With CAM-B3LYP, we obtain for CdHg6S2SeTe4 (space group Cm) an alloy formation enthalpy from the Imm2 parent compounds CdHg6SeTe6 and CdHg6SeS6 of 14.75 meV atom⁻¹.
Calculations on CdHg6S5SeTe (space group Cm) with CAM-B3LYP yield an alloy formation enthalpy from the Imm2 parent compounds CdHg6SeTe6 and CdHg6SeS6 of 10.67 meV atom⁻¹.
Calculations on CdHg6S4SeTe2 (space group Cm) with CAM-B3LYP yield an alloy formation enthalpy from the Imm2 parent compounds CdHg6SeTe6 and CdHg6SeS6 of 17.68 meV atom⁻¹.